DFT results

[HSE06] ZrSnO4 (space group C2, monoclinic): calculated E_g (direct) = 4.360 eV